LiSc4O5 (3 1 0) (I4/m) by DFT-r2SCAN → work function 2.62 eV